{"compound": "InZnLaCa", "space_group": "F4̄3m, no. 216", "system": "(110) slab, 5.3 Å thick layer", "method": "r2SCAN+SOC", "density of states within about 0.2 eV of the Fermi level [states/eV per atom]": 0.535}
{"compound": "ZnSrSi", "space_group": "P6̄m2, no. 187", "method": "r2SCAN", "elastic constant C33 [GPa]": 96.95, "elastic constant C44 [GPa]": 31.93, "Poisson's ratio (Hill average)": 0.202, "longitudinal speed of sound in a polycrystal [km/s]": 5.115, "transverse speed of sound in a polycrystal [km/s]": 3.127, "elastic Debye temperature [K]": 356.6}
{"compound": "HfVAu4", "space_group": "P4/mmm", "method": "PET-OMat-S (machine-learned potential)", "volume [Å³/atom]": 17.8}
{"compound": "Al₄Ir₅Mo", "space_group": "P4/mmm, no. 123", "method": "r2SCAN", "formation energy [eV/atom]": -0.88}
{"compound": "ScSCl", "space_group": "Pmmn, no. 59", "system": "sheet, number of layers: 3", "method": "TPSS", "remark": "doubtful", "mean electron effective mass [m_e]": 0.81}
{"compound": "HfMnPd6", "space_group": "P63/mmc", "method": "r2SCAN", "density of states within about 0.4 eV of the Fermi level [states/eV per atom]": 0.670, "spin polarisation near the Fermi level [%]": 3.31, "largest spin moment on one atom [μB]": 4.103}
{"compound": "Gd2S3-type Sc₂O₃", "system": "(100) slab, 11.2 Å thick layer", "method": "HSE06", "surface energy [J/m2]": 0.66}
{"compound": "InNi₂Np₂", "space_group": "P4/mbm, no. 127", "method": "PBEsol", "remark": "not the ground state", "formation energy [eV/atom]": 0.20}
{"compound": "Ni₃Co₂", "space_group": "R3̄m, no. 166", "method": "r2SCAN", "density of states within about 0.2 eV of the Fermi level [states/eV per atom]": 0.977, "spin polarisation near the Fermi level [%]": -72.08, "largest spin moment on one atom [μB]": 1.941}
{"compound": "Al₃RhRu₂", "space_group": "P4/mmm, no. 123", "method": "optB88-vdW", "density of states within about 0.4 eV of the Fermi level [states/eV per atom]": 0.576}
{"compound": "Zn₃Cd₄MgO₈", "space_group": "P3m1, no. 156", "method": "r2SCAN", "lattice constant a [Å]": 3.394, "lattice constant c [Å]": 22.38}
{"compound": "AlNbO4", "space_group": "P2", "system": "F substituting for O (site 4 of 6), 1 in 24", "method": "r2SCAN", "lattice constant a [Å]": 5.954, "lattice constant b [Å]": 5.395, "lattice constant c [Å]": 9.678, "mean distance from the doped site to its 2 nearest neighbours [Å]": 1.941, "change in volume per atom [%]": 2.273}
{"compound": "rock-salt HfN", "system": "substitutional rhodium impurity at the hafnium site, 1-in-16 replacement", "method": "TASK", "density of states within about 0.4 eV of the Fermi level [states/eV per atom]": 0.287, "spin polarisation near the Fermi level [%]": -4.15, "net spin moment of the cell [μB]": 2.268, "largest spin moment on one atom [μB]": 1.622}
{"compound": "Ba3NiRu2Ir3Sb2As4", "space_group": "P1", "method": "r2SCAN+rVV10", "remark": "doubtful: it includes the strain energy of another functional's geometry", "formation energy [eV/atom]": -0.68}
{"compound": "NiCaBa₃", "space_group": "R3̄m, no. 166", "system": "substitutional cobalt impurity at the nickel site, 1-in-7 replacement", "method": "GAM", "density of states within about 0.4 eV of the Fermi level [states/eV per atom]": 1.050}
{"compound": "NiAs-type TiSe", "system": "(112̄0) slab, 8.4 Å thick layer", "method": "r2SCAN", "work function [eV]": 3.82}